Computed values

CoCuSi2 (Pmn21), (010) surface, 10.4 Å film by PW91 -> work function 4.59 eV
anhydrite II (calcium sulphate), indium substitutional on calcium (InCa), sublattice concentration 1/8 by LDA (remark: doubtful: it includes the strain energy of another functional's geometry) -> substitution energy 6.46 eV
Bi4SeS5 (Pm) by revPBE+D3 (remark: doubtful: it includes the strain energy of another functional's geometry) -> formation energy -0.44 eV/atom
Pb2ZrHfO6 (#99) by PBE -> electron effective mass 0.33 m_e
Y3TiO6 (#189), phosphorus substitutional on oxygen (PO) (next to 2 Ti), 16.7% P-doped by HSEsol -> net spin moment of the cell 0.000 μB, largest spin moment on one atom 0.000 μB
Hf2Co3GeSi3 (#38) by rSCAN -> density of states within about 0.4 eV of the Fermi level 0.589 states/eV per atom
stannite-type CCoTS by PBEsol -> lattice constant a 5.317 Å, lattice constant c 10.52 Å [measured: a = 5.402, c = 10.805 Å (stannite, 300 K)]
body-centered cubic niobium metal, (311) facet, 5.0 Å thick layer by EAM (force field) -> surface energy 2.04 J/m2 [measured: Nb (Im-3m): mean surface energy = 2.1 J/m² (high temperature, printed temperature unit doubtful)]